Simulation summary

Crystal; Space group; Theory; ΔHf [eV/atom]
ordered Mg0.25Cd0.5Zn0.25O; No. 8; r2SCAN; -1.7